DFT results

crystal  case  functional  remark  result
OH- and NH-covered beta-phase Si₃N₄(0001) (6.0 and 6.0 per nm², respectively)  C atom (bonded to 3 H and Al; one of 3 alike) of intact adsorbed AlMe3, coverage 0.67 per nm²  r²SCAN ΔSCF on r²SCAN+rVV10 geometries  its lab check passed, but had no case like this; the surface is metastable, as it has a lower form  C 1s core-level binding energy (CLBE, from the surface's pre-adsorption vacuum level, aligned to one measured peak) 288.48 eV
hydroxylated hexagonal La2O3(0001), with 10.0 OH per nm²  C atom (bonded to 3 H and C) of intact adsorbed acetic acid, coverage 0.83 per nm²  HSE06 ΔSCF on r²SCAN+rVV10 geometries  its lab check passed, but had no case like this; one of several forms of this termination; the surface is metastable, as it has a lower form; at best metastable, as a reacted form is lower; a bond of the surface opens; a little less sure, as it converged slowly  C 1s core-level binding energy (CLBE, from the surface's pre-adsorption vacuum level, aligned to one measured peak) 289.02 eV
hydroxylated α-Al2O3(0001), with 5.1 terminal OH and 5.1 bridging OH per nm²  C atom (in C9H24HfN3; bonded to 3 H and N; one of 3 alike) of the adsorbed product of the step O-H* + Hf(NEtMe)4 → O-Hf(NEtMe)3* + HNEtMe, coverage 0.73 per nm²  HSE06 ΔSCF on r²SCAN+rVV10 geometries  its lab check passed, but had no case like this; the product may have lower forms  C 1s core-level binding energy (CLBE, from the surface's pre-adsorption vacuum level, aligned to one measured peak) 290.39 eV
Ru(0001) with 1 ML of H in fcc sites  C atom (bonded to 3 H and N; one of 3 alike) of intact adsorbed AlH3(NMe3), coverage 0.99 per nm²  PBEsol ΔSCF on r²SCAN+rVV10 geometries  its lab check passed, but had no case like this; the hole is probably overscreened in this small cell; a charge-transfer final state, so the main line may lie higher  C 1s core-level binding energy (CLBE, Fermi-level reference, aligned to one measured peak) 286.94 eV
bare r-SnO₂(110) (rutile phase)  C atom (in C5HF6O2; bonded to H and 2 C) of reacted hexafluoroacetylacetone (enol) (split into C5HF6O2 (on Sn) and H (on O)), coverage 0.78 per nm²  HSE06 ΔSCF on r²SCAN+rVV10 geometries  its lab check passed, but had no case like this; other products may be lower  C 1s core-level binding energy (CLBE, from the surface's pre-adsorption vacuum level, aligned to one measured peak) 290.85 eV
OH-terminated amorphous InGaZnO₄ (6.9 OH nm⁻²)  C atom (bonded to 3 H and C; one of 4 alike) of intact adsorbed SiH2(NEt2)2, coverage 0.43 per nm²  PBEsol ΔSCF on r²SCAN+rVV10 geometries  its lab check passed, but had no case like this; one small patch, and a learned potential made the glass; the surface is metastable, as it has a lower form; at best metastable, as a reacted form is lower; a bond of the surface opens  C 1s core-level binding energy (CLBE, from the surface's pre-adsorption vacuum level, aligned to one measured peak) 289.47 eV
fluorinated monoclinic HfO2(-111), with 18.3 F per nm²  C atom (bonded to O and W; one of 6 alike) of intact adsorbed W(CO)6, coverage 0.76 per nm²  PBEsol ΔSCF on r²SCAN+rVV10 geometries  its lab check passed, but had no case like this; the surface is metastable, as it has a lower form; a bond of the surface opens  C 1s core-level binding energy (CLBE, from the surface's pre-adsorption vacuum level, aligned to one measured peak) 293.22 eV
uncovered (110) face of molybdenum  C atom (bonded to 3 H and C; one of 2 alike) of intact adsorbed Hf(MeCp)2Me(OMe), coverage 0.65 per nm²  r²SCAN ΔSCF on r²SCAN+rVV10 geometries  its lab check passed, but had no case like this; partly dissociated, with a bond stretched by over 18%; at best metastable, as a reacted form is lower  C 1s core-level binding energy (CLBE, Fermi-level reference, aligned to one measured peak) 285.12 eV
bare W(110)  C atom (in C4H10O2P; bonded to 2 H and 2 C; one of 2 alike) of reacted BuPO3H2 (split into C4H10O2P (on W) and OH (on W)), coverage 0.67 per nm²  RPBE ΔSCF on r²SCAN+rVV10 geometries  its lab check passed, but had no case like this; other products may be lower  C 1s core-level binding energy (CLBE, Fermi-level reference, aligned to one measured peak) 284.57 eV
uncovered (111) face of copper  C atom (in a molecule with no bond to the surface; bonded to 2 H and 2 C) of intact adsorbed Si(nPr)Cl3, coverage 1.14 per nm²  r²SCAN ΔSCF on r²SCAN+rVV10 geometries  its lab check passed, but had no case like this; at best metastable, as a reacted form is lower  C 1s core-level binding energy (CLBE, Fermi-level reference, aligned to one measured peak) 285.03 eV
pristine Si₀.₅Ge₀.₅(100) with buckled dimers in a p(2×2) arrangement  C atom (bonded to 3 H and Si; one of 6 alike) of intact adsorbed SiMe3(NHSiMe3), coverage 0.82 per nm²  HSE06 ΔSCF on r²SCAN+rVV10 geometries  its lab check passed, but had no case like this; one random arrangement of the alloy  C 1s core-level binding energy (CLBE, from the surface's pre-adsorption vacuum level, aligned to one measured peak) 289.71 eV
bare GaAs(110)  C atom (bonded to O and 2 C) of intact adsorbed hexafluoroacetylacetone (enol), coverage 0.74 per nm²  PBEsol ΔSCF on r²SCAN+rVV10 geometries  its lab check passed, but had no case like this; less sure, as electrons probably drifted into a level that the hole pulls down  C 1s core-level binding energy (CLBE, from the surface's pre-adsorption vacuum level, aligned to one measured peak) 291.19 eV
gaseous dicobalt octacarbonyl (Co2(CO)8)  C atom (bonded to O and Co; one of 6 alike), isolated molecule  HSE06 ΔSCF on r²SCAN+rVV10 geometries  -  C 1s binding energy (referenced to the vacuum level, calibrated to one measured line) 294.22 eV; ΔBE(C 1s) vs. gas-phase CH₄ (reference C bonded to 4 H) 3.38 eV
clean (100) surface of TiN  C atom (in C4H10Ga; bonded to 2 H, C and Ga; one of 2 alike) of the adsorbed product of the step GaEt3 → GaEt2* + Et*, coverage 0.86 per nm²  PBEsol ΔSCF on r²SCAN+rVV10 geometries  its lab check passed, but had no case like this; the product may have lower forms  C 1s core-level binding energy (CLBE, Fermi-level reference, aligned to one measured peak) 284.20 eV
uncovered (111) face of palladium  C atom (in CH3; bonded to 3 H, and to Pd of the surface; one of 2 alike) of reacted InMe3 (split into CH3In (on Pd) and 2 × CH3 (on Pd)), coverage 0.95 per nm²  PBEsol ΔSCF on r²SCAN+rVV10 geometries  its lab check passed, but had no case like this; other products may be lower  C 1s core-level binding energy (CLBE, Fermi-level reference, aligned to one measured peak) 282.96 eV
H-covered Ge(100)-p(2×1) with all dimers doubly occupied (one H per dimer Ge)  C atom (in CH3; bonded to 3 H, and to Ge of the surface) of the adsorbed product of the step Ge-H* + AlMe2(OiPr) → Ge-Me* + AlHMe(OiPr), coverage 0.78 per nm²  r²SCAN ΔSCF on r²SCAN+rVV10 geometries  the product may have lower forms  C 1s core-level binding energy (CLBE, from the surface's pre-adsorption vacuum level, aligned to one measured peak) 288.66 eV